With r2SCAN+rVV10, we obtain for the reaction O-H* + Cu(hfac)(vtms) → O-Cu(vtms)* + Hhfac (first ligand exchange; vtms = vinyltrimethylsilane) on α-Al2O3(0001) bearing 15.3 bridging OH per nm² (hydroxylated) (simulation box cross-sectional area: 1.37 nm2) (remark: not checked against measurements) an initial-state adsorption energy ΔE_ads (negative if energetically favourable) of -1.56 eV, a ΔE_rxn (separated reactants → separated products) of 0.69 eV, a final-state energy with the by-product desorbed, referenced to the isolated reactants (best site found) of 0.39 eV, a reaction energy ΔE from non-interacting reactants to adsorbed products, desorption not included of -0.15 eV and a gaseous product desorption energy of 0.84 eV. Calculations on the reaction La-O-H* + Ti(OMe)4 → La-O-Ti(OMe)3* + MeOH (next cycle's ligand exchange; following O-H* + LaCp3 → O-La(C5H5)2* + CpH and then O-La(C5H5)2* + H2O → O-La(C5H5)(OH)* + CpH and then O-La(C5H5)(OH)* + H2O → O-La(OH)2* + CpH; the grafted La is bonded to two O and two OH of the surface) on α-cristobalite SiO2(101) surface with 4.9 single silanol groups/nm² (simulation box cross-sectional area: 1.63 nm2) with HSE06-D3(BJ)//r2SCAN+rVV10 (remark: not checked against measurements; the starting surface has a lower form) yield an initial-state adsorption energy ΔE_ads (negative if energetically favourable) of -2.29 eV, a ΔE_rxn (separated reactants → separated products) of -1.21 eV, a final-state energy with the by-product desorbed, referenced to the isolated reactants (best site found) of -1.35 eV, a reaction energy ΔE from non-interacting reactants to adsorbed products, desorption not included of -1.82 eV and a gaseous product desorption energy of 0.61 eV. Calculations on the etch step (*Si)2(*SiH)Si(NH2) + HCl(g) → (*Si)2SiCl(NH2) + *SiH2 (HCl breaking the Si-Si dimer bond) on Si(100)-(2×1), with one NH2 and one H on each dimer, and every NH2 on the same side of the row (1.18 nm² cell) with HSE06-D3(BJ)//r2SCAN+rVV10 with a ωB97M-V cluster correction (remark: not checked against measurements; a proton is already shared or passed in the adsorbed state) yield a binding energy of the reactant to the surface (negative if bound) of -0.88 eV. Calculations on the etch step (*Ge)2(*GeBr)GeBr + H2O(g) → (*Ge)2GeBr(OH) + *GeHBr (H2O breaking the Ge-Ge dimer bond) on dimerized Ge(100)-(2×1) with one terminal Ge-Br bond per dimer atom (simulation box with 1.28 nm² in-plane area) with HSE06-D3(BJ)//r2SCAN+rVV10 with a ωB97M-V cluster correction (remark: not checked against measurements) yield a binding energy of the reactant to the surface (negative if bound) of -0.46 eV and a reaction energy from separated reactants to product of 1.00 eV. Calculations on the reaction N-H* + Ta(NtBu)(NMe2)3 → N-Ta(NtBu)(NMe2)2* + HNMe2 (first ligand exchange) on (0001) surface of β-Si3N4 covered with NH2 (6.0 nm⁻²) and NH (6.0 nm⁻²) (simulation box cross-sectional area: 1.50 nm2) with rev-vdW-DF2//r2SCAN+rVV10 (remark: not checked against measurements) yield an initial-state adsorption energy ΔE_ads (negative if energetically favourable) of -0.78 eV, a ΔE_rxn (separated reactants → separated products) of -0.53 eV, a reaction energy ΔE from non-interacting reactants to adsorbed products, desorption not included of -0.56 eV and a gaseous product desorption energy of 0.03 eV.